Calculated properties

Within PBEsol, N_{i} diffusion in alpha-quartz GeO2 (path: the lowest for long-range travel, charge -1) (remark: a rival form or path lies close; not checked against measurements) is found to have a lowest principal value of the migration dipole tensor, P_saddle − ⟨P_ground⟩ with the ground state averaged over its orientations (positive when it dilates the lattice) of -5.8 eV, a ΔP2 (ΔP1 ≤ ΔP2 ≤ ΔP3), principal values of the saddle-point elastic dipole minus the orientation-averaged ground-state dipole, positive = expansive of -2.3 eV and a max. principal value of the migration dipole tensor, transition state minus orientational average of the ground state (> 0 for expansion) of 2.0 eV.

Within PBEsol, F_{i} diffusion in Cu (path: the lowest for long-range travel) (remark: this method missed its lab check) is found to have a lowest principal value of the migration dipole tensor, P_saddle − ⟨P_ground⟩ with the ground state averaged over its orientations (positive when it dilates the lattice) of -4.4 eV, a ΔP2 (ΔP1 ≤ ΔP2 ≤ ΔP3), principal values of the saddle-point elastic dipole minus the orientation-averaged ground-state dipole, positive = expansive of 2.2 eV and a max. principal value of the migration dipole tensor, transition state minus orientational average of the ground state (> 0 for expansion) of 2.2 eV.

In-vacancy-assisted migration of In-site Hf in bixbyite In2O3 (path: the lowest for long-range travel, charge -2) was studied in r2SCAN (remark: not checked against measurements), where its lowest principal value of the migration dipole tensor, P_saddle − ⟨P_ground⟩ with the ground state averaged over its orientations (positive when it dilates the lattice) equals -12.5 eV, its ΔP2 (ΔP1 ≤ ΔP2 ≤ ΔP3), principal values of the saddle-point elastic dipole minus the orientation-averaged ground-state dipole, positive = expansive equals 1.1 eV and its max. principal value of the migration dipole tensor, transition state minus orientational average of the ground state (> 0 for expansion) equals 4.8 eV.

Ru-vacancy-assisted migration of Ru-site Mg in Ru (path: the lowest for long-range travel) was studied in RPBE (remark: a rival form or path lies close; the same calculation in PBEsol missed its lab check), where its lowest principal value of the migration dipole tensor, P_saddle − ⟨P_ground⟩ with the ground state averaged over its orientations (positive when it dilates the lattice) equals -1.0 eV, its ΔP2 (ΔP1 ≤ ΔP2 ≤ ΔP3), principal values of the saddle-point elastic dipole minus the orientation-averaged ground-state dipole, positive = expansive equals -0.6 eV and its max. principal value of the migration dipole tensor, transition state minus orientational average of the ground state (> 0 for expansion) equals 11.3 eV.

Within HSE06, O-vacancy-assisted migration of O-site Cl in zircon-type HfSiO4 (path: the lowest for long-range travel, charge +3) (remark: a rival form or path lies close; not checked against measurements) is found to have a lowest principal value of the migration dipole tensor, P_saddle − ⟨P_ground⟩ with the ground state averaged over its orientations (positive when it dilates the lattice) of -9.7 eV, a ΔP2 (ΔP1 ≤ ΔP2 ≤ ΔP3), principal values of the saddle-point elastic dipole minus the orientation-averaged ground-state dipole, positive = expansive of 8.5 eV and a max. principal value of the migration dipole tensor, transition state minus orientational average of the ground state (> 0 for expansion) of 18.1 eV.

F migration by the vacancy mechanism in α-Al2O3 in R-3c (path: the lowest for long-range travel, on O's site, paired with a vacancy of O, charge +3) was studied in r2SCAN (remark: the pair may not be bound; a rival form or path lies close; not checked against measurements), where its lowest principal value of the migration dipole tensor, P_saddle − ⟨P_ground⟩ with the ground state averaged over its orientations (positive when it dilates the lattice) equals -4.7 eV, its ΔP2 (ΔP1 ≤ ΔP2 ≤ ΔP3), principal values of the saddle-point elastic dipole minus the orientation-averaged ground-state dipole, positive = expansive equals 2.1 eV and its max. principal value of the migration dipole tensor, transition state minus orientational average of the ground state (> 0 for expansion) equals 12.6 eV.

Within PBEsol, Al_{i} diffusion in Si2N2O in Cmc2_1 (path: the lowest for long-range travel along one line, charge +1) (remark: not checked against measurements) is found to have a lowest principal value of the migration dipole tensor, P_saddle − ⟨P_ground⟩ with the ground state averaged over its orientations (positive when it dilates the lattice) of -6.2 eV, a ΔP2 (ΔP1 ≤ ΔP2 ≤ ΔP3), principal values of the saddle-point elastic dipole minus the orientation-averaged ground-state dipole, positive = expansive of -0.3 eV and a max. principal value of the migration dipole tensor, transition state minus orientational average of the ground state (> 0 for expansion) of 4.5 eV.

Within PBEsol, N_{i} diffusion in Si (path: the lowest for long-range travel, charge -1) (remark: the same calculation in r2SCAN missed its lab check) is found to have a lowest principal value of the migration dipole tensor, P_saddle − ⟨P_ground⟩ with the ground state averaged over its orientations (positive when it dilates the lattice) of -17.1 eV, a ΔP2 (ΔP1 ≤ ΔP2 ≤ ΔP3), principal values of the saddle-point elastic dipole minus the orientation-averaged ground-state dipole, positive = expansive of -3.9 eV and a max. principal value of the migration dipole tensor, transition state minus orientational average of the ground state (> 0 for expansion) of 7.3 eV.

O-vacancy-assisted migration of O-site N in monoclinic Ga2O3 (path: the lowest for long-range travel along one line, charge -1) was studied in r2SCAN (remark: a rival form or path lies close; not checked against measurements), where its lowest principal value of the migration dipole tensor, P_saddle − ⟨P_ground⟩ with the ground state averaged over its orientations (positive when it dilates the lattice) equals -1.6 eV, its ΔP2 (ΔP1 ≤ ΔP2 ≤ ΔP3), principal values of the saddle-point elastic dipole minus the orientation-averaged ground-state dipole, positive = expansive equals 4.8 eV and its max. principal value of the migration dipole tensor, transition state minus orientational average of the ground state (> 0 for expansion) equals 12.6 eV.

Within r2SCAN, B_{i} diffusion in Mo (path: the lowest for long-range travel) (remark: the same calculation in PBEsol missed its lab check) is found to have a lowest principal value of the migration dipole tensor, P_saddle − ⟨P_ground⟩ with the ground state averaged over its orientations (positive when it dilates the lattice) of -10.6 eV, a ΔP2 (ΔP1 ≤ ΔP2 ≤ ΔP3), principal values of the saddle-point elastic dipole minus the orientation-averaged ground-state dipole, positive = expansive of 6.8 eV and a max. principal value of the migration dipole tensor, transition state minus orientational average of the ground state (> 0 for expansion) of 6.8 eV.

Within RPBE, Rh-vacancy-assisted migration of Rh-site Mn in Rh (path: the lowest for long-range travel) (remark: a rival form or path lies close; the same calculation in PBEsol missed its lab check) is found to have a lowest principal value of the migration dipole tensor, P_saddle − ⟨P_ground⟩ with the ground state averaged over its orientations (positive when it dilates the lattice) of -0.6 eV, a ΔP2 (ΔP1 ≤ ΔP2 ≤ ΔP3), principal values of the saddle-point elastic dipole minus the orientation-averaged ground-state dipole, positive = expansive of 0.3 eV and a max. principal value of the migration dipole tensor, transition state minus orientational average of the ground state (> 0 for expansion) of 9.9 eV.

Within HSE06, Ge_{i} diffusion in ordered Hf0.5Zr0.5O2 in Pc (an ordered alloy, path: the lowest for long-range travel along one line, charge 0) (remark: a rival form or path lies close; not checked against measurements) is found to have a lowest principal value of the migration dipole tensor, P_saddle − ⟨P_ground⟩ with the ground state averaged over its orientations (positive when it dilates the lattice) of -16.3 eV, a ΔP2 (ΔP1 ≤ ΔP2 ≤ ΔP3), principal values of the saddle-point elastic dipole minus the orientation-averaged ground-state dipole, positive = expansive of 7.5 eV and a max. principal value of the migration dipole tensor, transition state minus orientational average of the ground state (> 0 for expansion) of 22.7 eV.